orthorhombic In₇NP₃As₃ (Imm2, #44) by GGA-PBEsol => calculated HOMO-LUMO gap 0.000 eV
monoclinic BeP₂ (C2/c, #15) by MACE-MPA-0 (machine-learned potential) => ΔE_f -0.34 eV/atom
hexagonal CaCu₂Zn₃ (P6/mmm, #191), V_Ca⁰ defect, 36-atom cell by GGA-PBEsol => density of states N(E) averaged over approximately E_F ± 0.4 eV 0.430 states/eV per atom
trigonal MnS₂O₆F₂ (P3̄, #147), Cuᵢ⁰ defect, 33-atom cell, from the pure elements by GAM (remark: doubtful: it includes the strain energy of another functional's geometry) => ΔE_f 2.32 eV